Computed values

Task: estimate the harmonic transition-state theory on r2SCAN+rVV10//rev-vdW-DF2 result for AlI3(ad) → AlI2(ad) + I(ad) on Al/Ni-terminated NiAl(110) precovered with 7.5 × 10¹⁴ Cl atoms/cm² (surface cell area 0.94 nm²) (remark: the same calculation in rev-vdW-DF2 missed its lab check on clean surfaces' barriers; the saddle has no imaginary mode on a rigid slab; any barrier to entering the layer is left out; may be too fast, as any rise to the separated fragments isn't counted).
Answer: log10 of the reactive sticking probability at 300 °C, assuming no blocking by the layer 0.0

Task: estimate the harmonic transition-state theory on rev-vdW-DF2 result for the reaction CH3OH* → CH3O* + H* on Mo(321) precovered with 6.3 Br per nm² (1.11 nm² cell) (remark: this method missed its lab check on clean surfaces' barriers; any barrier to entering the layer is left out).
Answer: log10 of the reactive sticking probability at 300 °C, assuming no blocking by the layer -0.1

Task: estimate the harmonic transition-state theory on optB88-vdW//rev-vdW-DF2 result for the reaction Ir(EtCp)(cod)* → Ir(EtCp)* + cod* on Ir(211) precovered with 7.7 O per nm² (1.82 nm² cell, cod: 1,5-cyclooctadiene) (remark: the same calculation in rev-vdW-DF2 missed its lab check on clean surfaces' barriers; any barrier to entering the layer is left out; may be too fast, as any rise to the separated fragments isn't counted).
Answer: log10 of the reactive sticking probability at 300 °C, assuming no blocking by the layer 0.0

Q: What does harmonic transition-state theory on RPBE//rev-vdW-DF2 give for the reaction AlH3(N(CH3)3)* → AlH2(N(CH3)3)* + H* on Al/Ir-terminated IrAl(110) precovered with 9.8 F per nm² (surface cell area 1.02 nm²) (remark: the layer has a lower arrangement that the search missed; the surface itself rearranges; counts from the reactant's rearranged layer; the top may be too high, as its layer is in a higher form than the reactant's; the search may have missed a lower arrangement of the layer; may include a further rebuilding of the surface; may be too fast, as any rise to the separated fragments isn't counted)?
A: The log10 of the reactive sticking probability at 300 °C, assuming no blocking by the layer is 0.0.

Task: estimate the harmonic transition-state theory on rev-vdW-DF2 result for the reaction SiH3N(CH3)2* → N(CH3)2* + SiH3* on Si-terminated C54-TiSi2(111) precovered with 3.7 N(CH3)2 per nm² (surface cell area 1.36 nm²) (remark: this method missed its lab check on clean surfaces' barriers; the layer rearranges into a higher form than its reference, and a lower one may exist; the barrier may be far too high, as the top wasn't joined to the reactant; no saddle, as the path falls straight to the products; may be too fast, as any rise to the separated fragments isn't counted).
Answer: log10 of the reactive sticking probability at 300 °C, assuming no blocking by the layer -12.9

Task: estimate the harmonic transition-state theory on rev-vdW-DF2 result for Ru(dmbd)(CO)3(ads) → Ru(CO)3(ads) + dmbd(ads) on Ru(0001) bearing 3.8 CO per square nanometre (1.59 nm² cell, dmbd: 2,3-dimethylbutadiene) (remark: this method missed its lab check on clean surfaces' barriers; the barrier may be far too high, as the top wasn't joined to the reactant; no saddle, as the path falls straight to the products; may be too fast, as any rise to the separated fragments isn't counted).
Answer: log10 of the reactive sticking probability at 300 °C, assuming no blocking by the layer 0.0

Q: What does harmonic transition-state theory on RPBE//rev-vdW-DF2 give for the reaction Rh(Me-amd)(CO)2* → Rh(CO)2* + Me-amd* on Rh(111) precovered with 7.6 CO per nm² (1.57 nm² cell, Me-amd: N,N'-dimethylacetamidinate) (remark: any barrier to entering the layer is left out; may be too fast, as any rise to the separated fragments isn't counted)?
A: The log10 of the reactive sticking probability at 300 °C, assuming no blocking by the layer is -22.9.

Q: What does harmonic transition-state theory on rev-vdW-DF2 give for the reaction Cu(hfac)(cod)* → Cu(hfac)* + cod* on Al-terminated θ-CuAl2(001) precovered with 15.9 Al per nm² (1.83 nm² cell, cod: 1,5-cyclooctadiene, hfac: hexafluoroacetylacetonate) (remark: this method missed its lab check on clean surfaces' barriers; the saddle has no imaginary mode on a rigid slab; the surface itself rearranges; may be too fast, as any rise to the separated fragments isn't counted)?
A: The log10 of the reaction probability per incident gas molecule at 300 °C is 0.0.

Task: estimate the harmonic transition-state theory on RPBE//rev-vdW-DF2 result for the reaction Al(N(CH3)2)3* → Al(N(CH3)2)2* + N(CH3)2* on Al-terminated RuAl(100) precovered with 1.9 acac per nm² (1.61 nm² cell, acac: acetylacetonate) (remark: the barrier may be far too high, as the path may not begin at the reactant's lowest pose; the layer rearranges into a higher form than its reference, and a lower one may exist; may be too fast, as any rise to the separated fragments isn't counted).
Answer: log10 of the reactive sticking probability at 300 °C, assuming no blocking by the layer -16.8

Task: estimate the harmonic transition-state theory on RPBE//rev-vdW-DF2 result for the reaction Ru(CO)4* → Ru(CO)3* + CO* on Ru/Si-terminated CsCl-type RuSi(110) precovered with 4.1 CO per nm² (0.97 nm² cell) (remark: the barrier may be too high, as the path starts above the reactants' lowest state; the saddle has no imaginary mode on a rigid slab; may be too fast, as any rise to the separated fragments isn't counted).
Answer: log10 of the reactive sticking probability at 300 °C, assuming no blocking by the layer -0.1

Q: What does harmonic transition-state theory on rev-vdW-DF2 give for dissociation of adsorbed SiH3N(CH3)2 into adsorbed N(CH3)2 and SiH3 on the Si-terminated (112) surface of tetragonal WSi2 carrying 18.5 W atoms per nm² (surface cell area 1.24 nm²) (remark: this method missed its lab check on clean surfaces' barriers; the barrier may be too high, as the path starts above the reactants' lowest state; the layer is metastable; may be too fast, as any rise to the separated fragments isn't counted; further bonds break past the saddle)?
A: The log10 of the reaction probability per incident gas molecule at 300 °C is 0.0.

Q: What does harmonic transition-state theory on optB88-vdW//rev-vdW-DF2 give for the reaction CoCp(CO)2* → Co(CO)2* + (Cp)* on Co/Si-terminated CoSi(100) precovered with 14.1 Si per nm² (surface cell area 1.56 nm²) (remark: the same calculation in rev-vdW-DF2 missed its lab check on clean surfaces' barriers; the barrier may be too high, as the path starts above the reactants' lowest state; the surface itself rearranges; DFT didn't follow the whole path; may be too fast, as any rise to the separated fragments isn't counted)?
A: The log10 of the reaction probability per incident gas molecule at 300 °C is 0.0.

Task: estimate the harmonic transition-state theory on r2SCAN+rVV10//rev-vdW-DF2 result for the Co(CO)3(NO)* → Co(CO)2(NO)* + CO* step on a mixed Al/Co-terminated CoAl(110) slab carrying 4.4 co-adsorbed CO per nm² beforehand (surface cell area 0.91 nm²) (remark: the same calculation in rev-vdW-DF2 missed its lab check on clean surfaces' barriers; no saddle was found on the path; the slab's lower magnetic state isn't used; may be too fast, as any rise to the separated fragments isn't counted).
Answer: log10 of the reactive sticking probability at 300 °C, assuming no blocking by the layer 0.0

Task: estimate the harmonic transition-state theory on optB88-vdW//rev-vdW-DF2 result for the splitting of surface-bound Rh(CH2CHCH2)(CO)2 into surface-bound Rh(CH2CHCH)(CO)2 and H on the Al/Rh-terminated (110) face of RhAl already carrying 4.0 C2H5 adsorbates per square nanometer (surface cell area 1.01 nm²) (remark: the same calculation in rev-vdW-DF2 missed its lab check on clean surfaces' barriers; the barrier may be too high, as the path starts above the reactants' lowest state; the layer rearranges into a higher form than its reference, and a lower one may exist; may be too fast, as any rise to the separated fragments isn't counted).
Answer: log10 of the reactive sticking probability at 300 °C, assuming no blocking by the layer -0.5

Q: What does harmonic transition-state theory on rev-vdW-DF2 give for the splitting of Al(C2H5)3* into Al(C2H5)2* and C2H5* on the aluminum-terminated (110) face of Al3Ta already carrying 5.0 adsorbed iodine atoms per square nanometer (surface cell area 1.4 nm²) (remark: this method missed its lab check on clean surfaces' barriers; the saddle has no imaginary mode on a rigid slab; any barrier to entering the layer is left out; may be too fast, as any rise to the separated fragments isn't counted)?
A: The log10 of the reactive sticking probability at 300 °C, assuming no blocking by the layer is -2.1.

Task: estimate the harmonic transition-state theory on rev-vdW-DF2 result for Cl transfer to the surface (SiCl4* → SiCl3* + Cl*) on the Si-terminated TaSi2(10-12) slab with a preadsorbed Ta layer of 17.7 atoms nm⁻² (surface cell area 1.53 nm²) (remark: this method missed its lab check on clean surfaces' barriers; the layer has a lower arrangement that the search missed; the surface itself rearranges; the path may rise further; only an estimate, as no saddle converged; may be too fast, as any rise to the separated fragments isn't counted; further bonds break past the saddle).
Answer: log10 of the reaction probability per incident gas molecule at 300 °C 0.0

Q: What does harmonic transition-state theory on r2SCAN+rVV10//rev-vdW-DF2 give for the reaction ScCp3* → Sc(cyclo[CCHCHCHCH])Cp2* + H* on Al/Sc-terminated Al3Sc(111) precovered with 2.5 (Cp) per nm² (surface cell area 2.03 nm²) (remark: the same calculation in rev-vdW-DF2 missed its lab check on clean surfaces' barriers; the surface itself rearranges; any barrier to entering the layer is left out; only an estimate, as no saddle converged; may be too fast, as any rise to the separated fragments isn't counted)?
A: The log10 of the reactive sticking probability at 300 °C, assuming no blocking by the layer is -3.8.

Task: estimate the harmonic transition-state theory on RPBE//rev-vdW-DF2 result for the reaction Al(CH3)2Cl* → Al(CH3)Cl* + CH3* on Al-terminated γ-TiAl(110) precovered with 8.8 Cl per nm² (surface cell area 1.37 nm²) (remark: the layer has a lower arrangement that the search missed; the barrier may be far too high, as the path may not begin at the reactant's lowest pose; the saddle has no imaginary mode on a rigid slab; the surface itself rearranges; counts from the reactant's rearranged layer; the top may be too high, as its layer is in a higher form than the reactant's; the search may have missed a lower arrangement of the layer; may include a further rebuilding of the surface; the layer is metastable; the saddle is mainly another motion than the bond's breaking; may be too fast, as any rise to the separated fragments isn't counted).
Answer: log10 of the reactive sticking probability at 300 °C, assuming no blocking by the layer -39.1

Task: estimate the harmonic transition-state theory on RPBE//rev-vdW-DF2 result for the dissociation of SiH3N(CH3)2* into N(CH3)2* and SiH3* on the Si-terminated CoSi2(111) slab precovered by PF3 at 1.8 per nm² (surface cell area 1.12 nm²) (remark: a lower path may have been missed; any barrier to entering the layer is left out; may be too fast, as any rise to the separated fragments isn't counted).
Answer: log10 of the reactive sticking probability at 300 °C, assuming no blocking by the layer -13.0

Q: What does harmonic transition-state theory on RPBE//rev-vdW-DF2 give for the reaction Ni(CH2CHCH2)(Cp)* → Ni(CH2CHCH)(Cp)* + H* on Ni-terminated δ-Ni2Si(100) (axes b < a < c) precovered with 5.7 CH3 per nm² (1.05 nm² cell) (remark: the layer rearranges into a higher form than its reference, and a lower one may exist; may be too fast, as any rise to the separated fragments isn't counted)?
A: The log10 of the reactive sticking probability at 300 °C, assuming no blocking by the layer is -25.4.

Task: estimate the harmonic transition-state theory on RPBE//rev-vdW-DF2 result for SiH3CH3(ad) → SiH2CH3(ad) + H(ad) on Ni/Si-terminated NiSi(111) precovered with 6.9 × 10¹⁴ Cl atoms/cm² (surface cell area 1.16 nm²) (remark: the saddle has no imaginary mode on a rigid slab; the surface itself rearranges; any barrier to entering the layer is left out).
Answer: log10 of the reactive sticking probability at 300 °C, assuming no blocking by the layer -13.0